Calculated properties

Crystal, Symmetry, Case, Theory, Mean outward displacement of first-shell atoms from the defect site [Å], max. displacement of host atoms [Å]
ordered MgSe0.75Te0.25, Cm, "V_Mg× (site 1 of 4), supercell size: 32 atoms", GGA-PBEsol, -0.210, 0.535
WMo3N4, P-3m1, "neutral N vacancy (next to 3 Mo and 3 W), 32-atom cell", GGA-PBE, -0.015, 0.069
LiRhAl2, I4/mmm, "Al_Li×, biaxial ε∥ = +2% on (001), 32 atoms/cell", GGA-PBEsol, 0.021, 0.106
ordered AlP0.2As0.8, R3m, "As_Al× (site 2 of 5), supercell size: 40 atoms", GGA-PBEsol, 0.111, 0.125